Computed values

Formula	Symmetry	System	Theory	Remark	Result
α-cristobalite SiO2(101) with 4.9 single silanols per nm²	-	reaction O-SnMe(NMe2)2* + O3 → O-Sn(NMe2)2(OOOMe)* (oxidant's insertion; following O-H* + SnMe(NMe2)3 → O-SnMe(NMe2)2* + HNMe2; the grafted Sn is bonded to one O of the surface), 1.63 nm² cell	r²SCAN+rVV10	not checked against measurements; a spin crossing wasn't calculated; a structure isn't fully relaxed; its electronic state is in doubt; one determinant describes ozone poorly; the surface has already gained unpaired spins	activation energy from the adsorbed state 1.03 eV
β-Ga2O3	C2/m	Ca on Ga's site next to a vacancy of Ga, on the Ga site with 4 O neighbours at a mean 1.84 Å and the Ga site with 6 O neighbours at a mean 2.00 Å, net spin 2 μB at charge +2 and 1 μB at charge +1, in a metastable form at charge +2 and +1	DD-r²SCAN	one charge is never the lowest (negative U); the same atoms are lower as another defect; may be a broken-symmetry spin state; the carrier's state changes on the way, so the curve is extrapolated; from an extrapolated curve; such barriers missed their lab check, and real ones can be far lower	classical electron-capture energy barrier from the crossing of the configuration-coordinate curves, initial charge +2 1.77 eV; Marcus barrier height for electron trapping at the defect with charge +2 2.28 eV
bixbyite indium sesquioxide	Ia-3, no. 206	substitutional Pd impurity at the In site, charge 0, spin 1/2, on the In site with 6 O at a mean 2.18 Å, about Ci symmetry, nucleus: O with 3 In at 2.11 to 2.18 Å and 1 Pd at 2.27 Å, 2.27 Å from the atom with the most spin, mean of 2 alike	DFT-HSE06	-	p-projected spin magnetization within the atom's PAW sphere 0.112 electrons
a-InGaZnO (In:Ga:Zn = 1:4:1)	-	Ga atom (bonded to 4 O at 1.83 to 1.94 Å), quenched, defect-free, sample ID 8	HSE06 on r²SCAN geometries	such values missed their lab check; a learned potential made the glass	⁷¹Ga quadrupole coupling constant (C_Q) 13.4 MHz
hydroxylated monoclinic ZrO2(001), with 7.5 bridging OH per nm², after replacing 3.7 OH per nm² by Br	-	1.07 nm² cell	r²SCAN+rVV10	from a provisional projection	baseline mean ICOHP per surviving Zr–O back bond, prior to modification, surface Zr that goes on to bond 1 added Br -4.33 eV; post-modification mean ICOHP of surviving back bonds to O at surface Zr bonded to 1 added Br -4.66 eV
anatase (titania)	-	vacancy on the Ti sublattice, total spin moment of 1 μB in the -1 charge state and 0 μB in the -2 charge state, with a metastable structure in the -2 charge state	HISS + one-dimensional multiphonon theory with HSE06 coupling	one charge is never the lowest (negative U); the host also self-traps holes; from an extrapolated curve; other routes probably dominate; such values missed their lab check badly, and real capture can be far faster	hole capture cross-section σp at 300 K via direct multiphonon emission, defect charge q = -2 before capture 6e-17 cm²
interstitial H atom close to the interface between SiO2 and 4H-SiC(11-20)	-	6.8 Å into 4H-SiC from interface 1, bonded to 1 C + 1 Si at charge +1 and to 4 Si at charge -1	DFT-r2SCAN	one site in one model; a metastable level in HSE06; the same calculation in HSE06 missed its lab check	thermodynamic transition level ε(+1/0) relative to the 4H-SiC valence band maximum 1.95 eV
SiH2I2 on clean GaN(10-10)	-	molecularly adsorbed at 1.01 per nm²	rev-vdW-DF2//r²SCAN+rVV10	not checked against measurements; at best metastable, as a reacted form is lower in r2SCAN+rVV10	energy of adsorption, negative when adsorption is favorable -0.89 eV